Calculated properties

[WC] Al₅InP₂Sb₄ (space group Cm) (remark: doubtful: it includes the strain energy of another functional's geometry): formation energy = -0.2 eV/atom
[DFT (PBEsol)] Cd₆PbS₃Se₄ (space group R3m): formation energy = -0.5 eV/atom
[rev-vdW-DF2] Hf₄MoSe₅Te₅ (space group P3m1): formation energy = -0.9 eV/atom
[DFT (PBEsol)] calcium lutetium cobalt phosphide Ca₂LuCo₇P₃ (space group I-4m2): formation energy = -0.5 eV/atom
[GAM] AgO₂TeTl₅ (space group P4/mmm): formation energy = -0.3 eV/atom
[r2SCAN meta-GGA] strontium bismuth oxide SrBiO₃ (space group C2/m): formation energy = -2.0 eV/atom
[PET-OMat-S (machine-learned potential)] Fe-Pt compound FePt₅ (space group C2/m): formation energy = -0.1 eV/atom
[DFT-LDA] calcium vanadium oxide Ca₂VO₄ (space group Pbam), ferromagnetic configuration (remark: doubtful: it includes the strain energy of another functional's geometry): formation energy = -3.1 eV/atom
[AM05] hafnium vanadium oxide HfV₃O₈ (space group C2/m) (remark: doubtful: it includes the strain energy of another functional's geometry): formation energy = -2.8 eV/atom
[PET-MAD-S 1.6 (machine-learned potential)] Y-Pt-Al compound YPt₂Al (space group P6₃/mmc): formation energy = -1.3 eV/atom
[DFT (PBEsol)] V-Ir compound V₉Ir (space group C2/m): formation energy = -0.2 eV/atom
[TM] strontium lead oxide Sr₃PbO₄ (space group Pm-3m): formation energy = -2.4 eV/atom
[rev-vdW-DF2] Ga2Al3B3As8 (space group P-6m2): formation energy = 0.4 eV/atom
[DFT (PBEsol)] GeSi₁₀Sn₃ (space group R3m): formation energy = 0.1 eV/atom
[TM] AuSi2 (space group Pbca) (remark: doubtful: it includes the strain energy of another functional's geometry): formation energy = 0.1 eV/atom
[DFT-LDA] Ti-Rh-Al compound TiRh₄Al₅ (space group P4/mmm): formation energy = -1.0 eV/atom